Fe₃Pt₂Pd₃Ag₄ in P2/m, monoclinic, fixed Fe₃Pt₂Pd₃Ni₄ cell; DFT-PBEsol; magnetic moment 0.9 μB per atom